DFT results

According to TM, YRh2Sn(1 0 0) surface [No. 139] (8.9 Å film) has a density of states within about 0.2 eV of the Fermi level of 0.399 states/eV per atom.

At the r²SCAN level, Ni2HfSi(0 0 1) surface [No. 51] (6.0 Å film) shows a density of states within about 0.2 eV of the Fermi level of 0.789 states/eV per atom.

At the r2SCAN+SOC level, LaPtGe3(1 1 0) surface [No. 10] (12.0 Å film) shows a density of states within about 0.2 eV of the Fermi level of 0.347 states/eV per atom.

According to r2SCAN+SOC, HfPt7(1 0 0) surface [No. 139] (5.9 Å film) has a density of states within about 0.2 eV of the Fermi level of 1.015 states/eV per atom.

At the HISS level, MgLaSn(1 0 0) surface [No. 129] (9.2 Å film) shows a density of states within about 0.2 eV of the Fermi level of 0.564 states/eV per atom.

According to PBEsol, V3W3Mo2(0 1 0) surface [No. 71] (8.7 Å film) has a density of states within about 0.2 eV of the Fermi level of 0.764 states/eV per atom.

According to HSE06, the (101) surface of Zr4AuAs [P4/mcc] (6.3 Å film) has a density of states within about 0.2 eV of the Fermi level of 0.771 states/eV per atom.

At the mTASK level, IrCu(1 0 0) surface [No. 12] (10.7 Å film) shows a density of states within about 0.2 eV of the Fermi level of 1.115 states/eV per atom.